Crystal  Space group  Method  Formation energy [eV/atom]
WFeSi  Cmcm  DFT-r2SCAN  -0.3